DFT-PBEsol gives lithium gallium sulfide [P-4m2] a shear modulus (Hill average) of 21.85 GPa, a Young's modulus (Hill average) of 57.31 GPa, an elastic constant C11 of 112.6 GPa, an elastic constant C12 of 14.76 GPa and an elastic constant C13 of 34.53 GPa. DFT (r2SCAN) gives TaGe [I4_1md] (on the lattice of TaP) (remark: without LO-TO splitting) a highest zone-center phonon frequency of 314 cm-1. DFT (r2SCAN) gives Ga3Al2BAs6 [P3m1] (+1.6% biaxial strain in the (0001) plane) a volume of 22 Å³/atom. DFT (r2SCAN) predicts that Sr2N2F [C2/c] (remark: without LO-TO splitting) has a highest zone-center phonon frequency of 1231 cm-1.